DFT results

YSc<sub>2</sub>AlN<sub>4</sub> (space group P2, no. 3) was studied in PBEsol, where its calculated max. energy gap near E<sub>F</sub> equals 0.574 eV and its calculated occupied-unoccupied gap equals 0.574 eV.
A neutral oxygen-site vacancy (V<sub>O</sub>) (site 3 of 3) in Sn<sub>3</sub>GeO<sub>8</sub> (space group Immm, no. 71) (24-atom supercell, elemental reference states) was studied in SevenNet-0 (machine-learned potential), where its ΔE<sub>f</sub> equals 4.22 eV.
Within PBE, a substitutional nitrogen impurity at the oxygen site (N<sub>O</sub>) (4-fold site) in InAlO<sub>3</sub> (space group R32, no. 155) (doped with 4.17% nitrogen) is found to have an a-axis length of 5.255 Å, a cell length c of 13.77 Å, a mean distance between the dopant and its 4 nearest neighbours of 2.072 Å and a volumetric strain based on volume per atom of 0.497 %.
The (100) facet of ZrTiO<sub>4</sub> (space group Pmma, no. 51) (d<sub>slab</sub> = 5.8 Å) was studied in PBE, where its E<sub>vac</sub> − E<sub>VBM</sub> equals 6.26 eV.
Within r2SCAN+D3(BJ), a substitutional iodine impurity at the tellurium site (I<sub>Te</sub>) (site 2 of 6) in InSb<sub>3</sub>Te<sub>6</sub> (space group R3m, no. 160) (substituted fraction x = 1/24) is found to have an a-axis length of 4.279 Å, a cell length c of 62.03 Å, a mean distance between the dopant and its 3 nearest neighbours of 3.214 Å and a volumetric strain based on volume per atom of 1.400 %.
The (100) facet of rutile-type ZrO<sub>2</sub> (d<sub>slab</sub> = 4.9 Å) was studied in HSE06@PBE, where its E<sub>vac</sub> − E<sub>CBM</sub> equals 2.77 eV. When ZrO2 (phase not stated) is measured, the electron affinity is 2.4 eV.
CdHgZn2SeS3 (space group Pm) was studied in LDA, where its effective mass of electrons equals 0.06 m₀.
Within PET-OMAD-S (machine-learned potential), CsKSn4Cl10 (space group I422) is found to have a bulk modulus K of 13 GPa.
Ti-site Bi in a sheet of Cl2 P2 Ti1 Zr1 (1-in-6 replacement) was studied in PBEsol, where its total magnetic moment per cell equals 0.994 μB and its maximum local spin moment equals 0.073 μB.
Within PBEsol, the (0001) surface of WMo2 (space group P-3m1) (8.2 Å film) is found to have a density of states within about 0.2 eV of the Fermi energy of 0.801 states/eV per atom.
The (010) facet of FeNiB<sub>2</sub> (space group Pmc2<sub>1</sub>, no. 26) (d<sub>slab</sub> = 7.8 Å) was studied in PET-OMAD-S (machine-learned potential), where its γ<sub>surf</sub> equals 2.87 J/m2.
A film with its surfaces parallel to the (100) planes of Ta<sub>4</sub>NbC<sub>5</sub> (thickness ≈ 9 Å, indexed as {211} in the underlying cubic cell, Ti substituted for the outermost Ta) was studied in r2SCAN, where its density of states within about 0.2 eV of the Fermi energy equals 0.277 states/eV per atom, its spin polarization around the Fermi energy equals -25.53 % and its maximum local spin moment equals 0.206 μB.